Simulation summary

- C in #227, defect pair of a sulfur substitutional and a beryllium substitutional (S_C–Be_C), q = -1, S = 1/2, approximate Cs symmetry: HSE06 hybrid DFT total beryllium spin population 0.01 electrons, total carbon spin population 0.71 electrons, total sulfur spin population 0.28 electrons